DFT results

BEEF-vdW predicts that NdY2O4Cl (P4/mmm) has a theoretical energy band gap of 0.63 eV.
HSEsol predicts that Ru2CoNi2Al3 (R3m) (+3% [1-100] uniaxial strain, lateral dimensions fixed) has a theoretical energy band gap of 0.00 eV.
r2SCANh gives CsTl2NbS4 (I-42m) a theoretical energy band gap of 3.46 eV.
r2SCAN predicts that Ti2VRuN4 (P-6m2) (with the lattice vectors of Ti2ZrRuN4) has a theoretical energy band gap of 0.00 eV.
r2SCAN gives Nb2Mo2AgCu3 (P4mm) (+1.6% biaxial strain in the (001) plane) a theoretical energy band gap of 0.00 eV.
HISS gives BiIn5S2Te7 (Cm) (on the lattice of BiSb5S2Te7) a theoretical energy band gap of 0.74 eV.
When ZrSe3 (ZrSe3 type, P21/m) is measured, the optical gap is 1.25 eV. HSE06+D3(BJ) gives ZrSe3 (Cmcm) a theoretical energy band gap of 1.04 eV.
r2SCAN+D3(BJ) predicts that AuCl3 (P21/c) ([100] axis strained uniaxially by -1.5%) (remark: doubtful: the cells may differ in a second way, such as a distortion that only some of them made, so their differences needn't come from the stated change) has a theoretical energy band gap of 1.41 eV.